The Y_C defect in zinc-blende SiC (+3 charge state, Y displaced from the lattice site on relaxation, without phonon–carrier scattering) was studied in PBEsol (partly with r²SCAN force constants) + T-matrix and Boltzmann transport (remark: the same calculation in r2SCAN missed its lab check on dopants that give free carriers; the defect's scattering is probably a little low; may not be converged in the phonon mesh; rough, as it's largely extrapolated to long waves; from a small supercell, whose images affect the defect strongly), where its lattice thermal conductivity at 300 K (1e21 defects/cm³) equals 44.3 W/(m K).
The reaction [CH3O3S]* + Ru(EtCp)2 → EtCp* + [CH3O3S]Ru(EtCp) (Ru(EtCp)2 = bis(ethylcyclopentadienyl)ruthenium) at a full inhibitor layer of methanesulfonic acid (bound by MeSO3H + OH* → CH3SO3* + H2O; 3.4 per nm²), less one molecule per cell, on amorphous SiO2 with 4.1 OH per nm² (1.45 nm² cell) was studied in optB88-vdW//r²SCAN+rVV10 (remark: not checked against measurements; one patch of a glass that a learned potential made; the slab has a lower form), where its reaction energy (from the separated reactants to the adsorbed products) equals 1.65 eV and its reaction energy (from the separated reactants to the separated products) equals 2.53 eV.
Within rev-vdW-DF2//r²SCAN+rVV10, adsorbed SF4 on the Si0.5Ge0.5(100)-2×1 surface with singly H-terminated dimers (one H per dimer atom) (coverage 0.82 per nm², reacted: split into SF3 (on Ge) and F (on Si), 1 S-F bond opened) (remark: not checked against measurements; one random arrangement of the alloy; other products may be lower) is found to have a reactive adsorption energy from the gas (negative if exothermic) of -1.80 eV.
Within scalar-relativistic r²SCAN, the isolated neutral Sr–Ba diatomic system (energetically lowest electronic state obtained) is found to have an energy of the next electron configuration found above the lowest (1.2 Å apart) of 0.22 eV, an energy of the next electron configuration found above the lowest (1.3 Å apart) of 0.01 eV, an energy of the next electron configuration found above the lowest (1.4 Å apart) of 0.16 eV, an energy of the next electron configuration found above the lowest (1.5 Å apart) of 0.22 eV, an energy of the next electron configuration found above the lowest (1.6 Å apart) of 0.07 eV and an energy of the next electron configuration found above the lowest (1.8 Å apart) of 0.01 eV.
Within r²SCAN+rVV10, polar orthorhombic (Pca21) ZrO2 with Ge on 3.12% of the cation sites (stress-free, one quasi-random Zr31GeO64 cell, uniform polarization reversal with oxygen crossing the cation planes, through Pbcm) (remark: not checked against measurements) is found to have a switching barrier of 134.2 meV per formula unit, an energy of the reversed state relative to the start, with the dopants left in place of 0.1 meV per formula unit and a spontaneous polarization (half the charge switched along c) of 71.2 μC/cm².
Within PBE0-D3(BJ), the gas-phase reaction IrCl(cod) → IrCl + cod (cod: 1,5-cyclooctadiene) (remark: not checked against measurements; spin-orbit coupling is treated only roughly) is found to have a bond dissociation enthalpy at 298 K of 435.8 kJ/mol and a reaction entropy at 298 K and 1 bar of 191 J/(mol K).
Within HSE06 on r²SCAN geometries, a Ga atom (bonded to 4 O and 1 H; to 5 O without the defect; 1.91 Å from the defect) at an O vacancy holding two H (charge 0; as two H on metals; the missing O was bonded to 4 Ga; nearest metals Ga at 1.6 Å, Ga at 2.1 Å, Ga at 2.3 Å, Ga at 2.3 Å and Ga at 3.2 Å) in amorphous In-Ga-O with In:Ga = 1:2 (remark: such values missed their lab check; a learned potential made the glass) is found to have a quadrupole coupling C_Q of ⁷¹Ga of 16.2 MHz.
Within ωB97M-V//ωB97X-D3(BJ), the pre-reactive complex for the oxidative addition reaction Ru(CO)3 + HCl → RuHCl(CO)3 in the gas phase (singlet state) (remark: not checked against measurements) is found to have an enthalpy at 298 K relative to the separated reactants of -65.7 kJ/mol.